Within CCSD(T)//ωB97X-D3(BJ), the gas-phase ion-pair formation e⁻ + ZrMeF3 → ZrF3⁺ + CH3⁻ + e⁻ (remark: not checked against measurements) is found to have a 0 K thermochemical threshold energy of 11.03 eV.

the gas-phase dissociative electron attachment e⁻ + GeCl2(NMe2)2 → GeCl(NMe2)2⁻ + Cl was studied in ωB97M-V//ωB97X-D3(BJ) (remark: not checked against measurements), where its 0 K thermochemical threshold energy equals 1.59 eV.

Within r²SCAN-D4//ωB97X-D3(BJ), the gas-phase dissociative ionization e⁻ + FeI2(CO)4 → FeI(CO)4⁺ + I + 2 e⁻ (remark: not checked against measurements; includes a large, rough spin-orbit shift) is found to have a 0 K thermochemical threshold energy of 9.68 eV.

the gas-phase dissociative ionization e⁻ + Zn(CH2SiMe3)Cl → ZnCl⁺ + CH2SiMe3 + 2 e⁻ was studied in B2GP-PLYP-D3(BJ)//ωB97X-D3(BJ) (remark: not checked against measurements), where its 0 K thermochemical threshold energy equals 12.14 eV.

Within PBE0-D3(BJ)//ωB97X-D3(BJ), the gas-phase dissociative ionization e⁻ + MoCl5(OMe2) → MoCl4(OMe2) + Cl⁺ + 2 e⁻ (remark: not checked against measurements) is found to have a 0 K thermochemical threshold energy of 14.76 eV.

the gas-phase electron-impact dissociative ionization BH₂(SiH₃) + e⁻ → SiH₃⁺ + BH₂ + 2e⁻ was studied in B2GP-PLYP-D3(BJ)//ωB97X-D3(BJ) (remark: not checked against measurements), where its 0 K thermochemical threshold energy equals 11.59 eV.

the gas-phase dissociative ionization e⁻ + GeMe3(Me-amd) → GeMe3⁺ + Me-amd + 2 e⁻ (Me-amd: N,N'-dimethylacetamidinato) was studied in PBE0-D3(BJ)//ωB97X-D3(BJ) (remark: not checked against measurements), where its 0 K thermochemical threshold energy equals 9.50 eV.

Within PBE0-D3(BJ)//ωB97X-D3(BJ), the gas-phase dissociative electron attachment e⁻ + ScCp3 → ScCp2 + Cp⁻ (remark: not checked against measurements) is found to have a 0 K thermochemical threshold energy of 1.17 eV.

the gas-phase dissociative electron attachment e⁻ + TiCl3(NMe2) → TiCl3⁻ + NMe2 was studied in B2GP-PLYP-D3(BJ)//ωB97X-D3(BJ) (remark: not checked against measurements), where its 0 K thermochemical threshold energy equals 1.39 eV.

Within PBE0-D3(BJ)//ωB97X-D3(BJ), H⁻ production by DEA to gas-phase ZrH₄ with ZrH₃ as the neutral fragment (remark: not checked against measurements) is found to have a 0 K thermochemical threshold energy of 2.35 eV.

Within CCSD(T)//ωB97X-D3(BJ), the polar dissociation of an isolated Mo(OH)₄ molecule to Mo(OH)₃⁺ and OH⁻ by electron impact (remark: not checked against measurements; a ground state's spin is unsure) is found to have a 0 K thermochemical threshold energy of 9.33 eV.

Within B2GP-PLYP-D3(BJ)//ωB97X-D3(BJ), the gas-phase dissociative electron attachment e⁻ + Ru(cod) → Ru⁻ + cod (cod: 1,5-cyclooctadiene) (remark: not checked against measurements; an atom's spin-orbit lowering may be too small) is found to have a 0 K thermochemical threshold energy of 2.56 eV.